compound	symmetry	theory	remark	energy of formation [eV per atom]
MgPtRhIn	F-43m	HSE06	-	-0.80
NbW3	Fm-3m	LAK	-	-0.02
HfPt2Se5Te	P3m1	LDA	doubtful: it includes the strain energy of another functional's geometry	-0.68
Mg2CdZnO4	Cm	HSE06	-	-1.97
Ta5VC6	P-3m1	HSE06	doubtful: it includes the strain energy of another functional's geometry	-0.69
Sb3GaN4	P3m1	LDA	-	0.30
Ba2SeH2	I4/mmm	HSE06	-	-1.23
NaRa2O6I	Fm-3m	HSE06	-	-1.76
Sr2RhAg	P4/mmm	r2SCAN	-	-0.19
wolframite-type indium orthovanadate	-	HSE06	doubtful: it includes the strain energy of another functional's geometry	-2.07
Ta4ZnGeC2	P-6m2	PET-OMAD-S (machine-learned potential)	-	-0.50
BaIn5	P6/mmm	HSE06	-	-0.31
Cd2GeSiAs4	I-4	LDA	-	-0.08
GaBP2	P3m1	revTPSS	-	-0.11
AgIn3P2Te2	P-4m2	r²SCAN+D3(BJ)	doubtful: it includes the strain energy of another functional's geometry	-0.33
GaAlP2	Pmm2	LDA	doubtful: it includes the strain energy of another functional's geometry	-0.50